| compound | space group | method | result |
|---|---|---|---|
| C28H30N4O4 | #2 | HSE06 hybrid DFT | calculated least direct gap 3.54 eV; calculated band gap with spin-orbit coupling 3.54 eV |
| C12H10Cl2N2O2 | P-1 | HSE06 hybrid DFT | calculated least direct gap 4.38 eV; calculated band gap with spin-orbit coupling 4.38 eV |
| Ca5Si2As6 | #55 | HSE06 hybrid DFT | calculated least direct gap 0.78 eV; calculated band gap with spin-orbit coupling 0.72 eV |
| Li2FeO2 | #12 | HSE06 hybrid DFT | calculated least direct gap 3.38 eV |
| C4H6F4Li2N2O11S4 | #2 | HSE06 hybrid DFT | calculated least direct gap 5.30 eV; calculated band gap with spin-orbit coupling 5.30 eV |
| Rb2K3Br5 | #12 | HSE06 hybrid DFT | calculated least direct gap 5.24 eV; calculated band gap with spin-orbit coupling 5.12 eV; calculated least direct gap with spin-orbit coupling 5.12 eV |
| KPb2CuF8 | #2 | HSE06 hybrid DFT | calculated least direct gap 1.31 eV; calculated band gap with spin-orbit coupling 1.31 eV; calculated least direct gap with spin-orbit coupling 1.33 eV |
| Li3YTe3 | #148 | r2SCAN+rVV10 | calculated least direct gap 2.56 eV; calculated band gap with spin-orbit coupling 1.90 eV |
| SrLu2Se4 | #62 | HSE06 hybrid DFT | calculated least direct gap 2.17 eV; calculated band gap with spin-orbit coupling 2.09 eV |
| Ag3IrBr2F6 | #12 | HSE06 hybrid DFT | calculated least direct gap 0.44 eV |
| CsNa2CrO4 | I-42m | HSE06 hybrid DFT | calculated least direct gap 2.58 eV |
| Ag3AsSe4 | #31 | HSE06 hybrid DFT | calculated least direct gap 0.97 eV; calculated band gap with spin-orbit coupling 0.92 eV |
| Ca4AsSe2I | #10 | HSE06 hybrid DFT | calculated least direct gap 1.28 eV; calculated band gap with spin-orbit coupling 1.25 eV; calculated least direct gap with spin-orbit coupling 1.25 eV |
| Cs2AgBaCl5 | #36 | HSE06 hybrid DFT | calculated least direct gap 4.51 eV; calculated band gap with spin-orbit coupling 4.46 eV |
| SrUO3 | Pnma | HSE06 hybrid DFT | calculated least direct gap 2.41 eV |
| CaMn2Sb2 | P-3m1 | HSE06 hybrid DFT | calculated least direct gap 1.94 eV; calculated band gap with spin-orbit coupling 0.74 eV |
| La2(SeO4)3 | #15 | r2SCAN meta-GGA | calculated least direct gap 4.81 eV |
| C12H16O3S | P21 | HSE06 hybrid DFT | calculated least direct gap 4.91 eV; calculated band gap with spin-orbit coupling 4.91 eV |
| Rb2U2HfSe6 | #12 | r2SCAN+rVV10 | calculated least direct gap 0.34 eV; calculated band gap with spin-orbit coupling 0.20 eV |
| Rb2YBiS4 | #10 | HSE06 hybrid DFT | calculated least direct gap 2.98 eV; calculated band gap with spin-orbit coupling 2.21 eV; calculated least direct gap with spin-orbit coupling 2.38 eV |
| K4CaF6 | #167 | HSE06 hybrid DFT | calculated least direct gap 8.39 eV; calculated band gap with spin-orbit coupling 8.38 eV |
| Li2CuHgF8 | #12 | HSE06 hybrid DFT | calculated least direct gap 2.16 eV; calculated band gap with spin-orbit coupling 2.13 eV |
| La2TiNbN5 | #36 | HSE06 hybrid DFT | calculated least direct gap 1.39 eV; calculated band gap with spin-orbit coupling 1.07 eV |
| CeGaSe2 | #11 | r2SCAN meta-GGA | calculated least direct gap 0.85 eV |